Computed values

r2SCAN, for the best-conducting or the mean polarisation gives Cu8AlGe (P2_1) (wavelength: 633, thickness: 10) an energy of the lowest plasmon for the best-conducting or the mean polarisation of 15.71 eV.

DFT (r2SCAN) predicts that La3MnON4 (I4/mcm) has a largest atomic moment of 1.40 μB, a magnetisation of 0.00 T and a lead of parallel spins over the best other order of -25 meV per magnetic atom.

r2SCAN+U gives the (10-13) ScCrTeO6 surface (P-31c) (remark: may be polar) a surface energy of 1.27 J/m².

DFT (r2SCAN) predicts that GaCrO3 (R3c) has a net moment of 0.60 μB per atom.

DFT (r2SCAN) predicts that ordered ScTe0.5Se0.5 (R3m) has a width of the hyperbolic range of photon energy of 0.00 eV, a chroma C* of 8, a lightness L* of 63, a redness a* of 7, a yellowness b* of 4 and a share of sunlight that a flat surface absorbs of 53 %.

DFT (r2SCAN) gives Hf2ZrN2 (R3m) a volume of 14.1 Å³ per atom.

DFT (r2SCAN) predicts that MoCoB (Pnma) has a phonon-limited resistivity at 300 K along the best direction in r2SCAN of 29.57 μΩ cm, a ratio of the highest to the lowest resistivity by direction in r2SCAN of 1.71, a phonon-limited resistivity at 77 K by Ziman's formula of 3.16 μΩ cm, a rise of the phonon-limited resistivity with temperature at 300 K in r2SCAN of 0.427 % per K, a Drude lifetime of the electrons at 300 K in r2SCAN of 33.2 fs and a plasma energy in r2SCAN of 1.91 eV.

DFT (r2SCAN) predicts that Sc4MgHfOs4 (P4/m) has a density of 10.38 g/cm³, an energy above competing phases of 256 meV/atom, a cohesive energy of 5.87 eV/atom and a states at Fermi level of 0.46 per eV per atom.